Calculated properties

r2SCAN meta-GGA predicts that wurtz-stannite AgCd2GaS4 has a NLO coefficient d_powder of 7.05 pm/V, a maximum SHG coefficient d for parallel pump and harmonic polarizations of 13.3 pm/V and a nonlinear optical Miller delta δ_M of 0.067 pm/V.
r2SCAN meta-GGA gives CsC4O3SF9 (space group P2_1, No. 4) a NLO coefficient d_powder of 0.16 pm/V, a maximum SHG coefficient d for parallel pump and harmonic polarizations of 0.29 pm/V and a nonlinear optical Miller delta δ_M of 0.137 pm/V.
r2SCAN meta-GGA gives kalsilite (KAlSiO4) (space group P6_3, No. 173) a NLO coefficient d_powder of 0.21 pm/V, a maximum SHG coefficient d for parallel pump and harmonic polarizations of 0.34 pm/V and a nonlinear optical Miller delta δ_M of 0.086 pm/V.
r2SCAN meta-GGA gives MgZn3Se4 (space group P-43m, No. 215) a NLO coefficient d_powder of 13.3 pm/V, a maximum SHG coefficient d for parallel pump and harmonic polarizations of 18.1 pm/V, a refractive index of 2.406 and a nonlinear optical Miller delta δ_M of 0.121 pm/V.
r2SCAN meta-GGA gives ZnAl2Te2Se2 (space group P1, No. 1) a NLO coefficient d_powder of 22.7 pm/V, a maximum SHG coefficient d for parallel pump and harmonic polarizations of 35.6 pm/V and a nonlinear optical Miller delta δ_M of 0.130 pm/V.
r2SCAN meta-GGA predicts that AgScCr2O8 (space group I-4m2, No. 119) has a NLO coefficient d_powder of 55.9 pm/V, a maximum SHG coefficient d for parallel pump and harmonic polarizations of 76.3 pm/V and a nonlinear optical Miller delta δ_M of 0.512 pm/V.
r2SCAN meta-GGA predicts that BeSnN2 (space group Pna2_1, No. 33) has a NLO coefficient d_powder of 2.02 pm/V, a maximum SHG coefficient d for parallel pump and harmonic polarizations of 3.36 pm/V and a nonlinear optical Miller delta δ_M of 0.016 pm/V.
r2SCAN meta-GGA predicts that gamma-SnF2 (space group P41212) has a NLO coefficient d_powder of 0.00 pm/V and a maximum SHG coefficient d for parallel pump and harmonic polarizations of 0.00 pm/V.
r2SCAN meta-GGA predicts that SrCaMgSbAs (space group Cmc2_1, No. 36) has a NLO coefficient d_powder of 14.6 pm/V, a maximum SHG coefficient d for parallel pump and harmonic polarizations of 25.4 pm/V and a nonlinear optical Miller delta δ_M of 0.037 pm/V.
r2SCAN meta-GGA gives Nd3CuSnS7 (space group P63) a NLO coefficient d_powder of 3.11 pm/V, a maximum SHG coefficient d for parallel pump and harmonic polarizations of 4.54 pm/V and a nonlinear optical Miller delta δ_M of 0.014 pm/V.
r2SCAN+rVV10 predicts that BaSn2O2(OH)2 (space group P2_1/m, No. 11) has a NLO coefficient d_powder of 0.00 pm/V and a maximum SHG coefficient d for parallel pump and harmonic polarizations of 0.00 pm/V.
r2SCAN meta-GGA gives BaMgTe2O7 (space group Ama2, No. 40) a NLO coefficient d_powder of 2.95 pm/V, a maximum SHG coefficient d for parallel pump and harmonic polarizations of 7.16 pm/V and a nonlinear optical Miller delta δ_M of 0.140 pm/V.
r2SCAN meta-GGA predicts that GaSiPS (space group P3m1) has a NLO coefficient d_powder of 6.99 pm/V, a maximum SHG coefficient d for parallel pump and harmonic polarizations of 10.4 pm/V and a nonlinear optical Miller delta δ_M of 0.031 pm/V.
r2SCAN meta-GGA gives Hg3BeS4 (space group I-42m, No. 121) a NLO coefficient d_powder of 45.1 pm/V, a maximum SHG coefficient d for parallel pump and harmonic polarizations of 61.6 pm/V and a nonlinear optical Miller delta δ_M of 0.136 pm/V.
r2SCAN meta-GGA gives BiGa3(BO3)4 (space group R32, No. 155) a NLO coefficient d_powder of 2.53 pm/V, a maximum SHG coefficient d for parallel pump and harmonic polarizations of 3.67 pm/V and a nonlinear optical Miller delta δ_M of 0.127 pm/V.
r2SCAN meta-GGA predicts that SrMg2V2O8 (space group I4_1cd, No. 110) has a NLO coefficient d_powder of 0.30 pm/V, a maximum SHG coefficient d for parallel pump and harmonic polarizations of 0.46 pm/V and a nonlinear optical Miller delta δ_M of 0.018 pm/V.
r2SCAN meta-GGA gives LaBiCu2O2S2 (space group P4mm, No. 99) a NLO coefficient d_powder of 70.5 pm/V, a maximum SHG coefficient d for parallel pump and harmonic polarizations of 79.0 pm/V and a nonlinear optical Miller delta δ_M of 0.159 pm/V.
r2SCAN meta-GGA predicts that stannous oxide (space group Pca2_1, No. 29) has a NLO coefficient d_powder of 4.33 pm/V, a maximum SHG coefficient d for parallel pump and harmonic polarizations of 10.4 pm/V and a nonlinear optical Miller delta δ_M of 0.031 pm/V.